DFT results

amorphous Ga-Zn-O with Ga:Zn = 5:1, O atom (neighbours Ga at 1.87 Å (which has 4 O), Ga at 1.89 Å (4 O), Ga at 2.03 Å (5 O), Zn at 2.49 Å (5 O)), defect-free, quenched sample 8, 1 eV broadening, energy scale calibrated to ZnO's measured peak | r2SCAN with half a core hole (remark: such values missed their lab check; a learned potential made the glass) | O K-edge onset energy (σ = 0.25 Mb): 532.73 eV | O K-edge XAS centroid (528–548 eV): 539.32 eV | oxygen K-edge absorption peak energy (1st of 3 peaks): 534.8 eV | O K-edge absorption peak energy (2nd of 3 peaks): 539.7 eV | position of the 3rd of 3 oxygen K-edge X-ray absorption peaks: 546.5 eV
melt-quenched amorphous InGaZnO4 (quench rate 3 K/ps), O atom (neighbours Ga at 1.84 Å (which has 4 O), In at 2.16 Å (4 O), In at 2.19 Å (6 O), In at 2.44 Å (6 O); 2.66 Å from the defect) at an O vacancy (charge +2; the missing O was bonded to 2 In, 1 Ga and 1 Zn; nearest metals Zn at 2.3 Å, Ga at 2.3 Å, In at 2.4 Å, In at 2.4 Å and Zn at 3.7 Å), 1 eV broadening, energy scale calibrated to ZnO's measured peak | r2SCAN with half a core hole (remark: such values missed their lab check; a learned potential made the glass) | O K-edge onset energy (σ = 0.25 Mb): 532.03 eV | O K-edge XAS centroid (528–548 eV): 538.82 eV | oxygen K-edge absorption peak energy (1st of 3 peaks): 534.2 eV | O K-edge absorption peak energy (2nd of 3 peaks): 537.4 eV | position of the 3rd of 3 oxygen K-edge X-ray absorption peaks: 544.8 eV
amorphous Ga-Zn oxide (Ga:Zn = 2:1), O atom (of a hydroxyl; neighbours Ga at 1.95 Å (which has 5 O), Zn at 2.10 Å (4 O), Zn at 2.10 Å (5 O); H at 1.000 Å; 1.0 Å from the defect) at interstitial H (charge +1; as a hydroxyl; nearest metals Ga at 2.4 Å, Zn at 2.5 Å, Zn at 2.5 Å, Ga at 2.7 Å and Ga at 2.8 Å), 1 eV broadening, energy scale calibrated to ZnO's measured peak | LAK with a full core hole on r2SCAN geometries (remark: such values missed their lab check; a learned potential made the glass) | O K-edge onset energy (σ = 0.25 Mb): 534.27 eV | O K-edge XAS centroid (528–548 eV): 539.41 eV | O K-edge XAS peak position (only peak): 538.6 eV
amorphous indium gallium zinc oxide with an atomic ratio of In:Ga:Zn = 1:4:1, O atom (neighbours Ga at 1.93 Å (which has 4 O), Ga at 1.94 Å (4 O), In at 2.33 Å (5 O), In at 2.41 Å (5 O); 2.8 Å from the defect) at an O vacancy (charge +2; the missing O was bonded to 3 Ga; nearest metals Ga at 1.7 Å, Ga at 2.3 Å, Ga at 2.3 Å, Ga at 3.4 Å and Ga at 3.6 Å), 1 eV broadening, energy scale calibrated to ZnO's measured peak | r2SCAN with a full core hole (remark: such values missed their lab check; a learned potential made the glass) | O K-edge onset energy (σ = 0.25 Mb): 532.44 eV | O K-edge XAS centroid (528–548 eV): 538.27 eV | oxygen K-edge absorption peak energy (1st of 3 peaks): 533.8 eV | O K-edge absorption peak energy (2nd of 3 peaks): 538.3 eV | position of the 3rd of 3 oxygen K-edge X-ray absorption peaks: 545.2 eV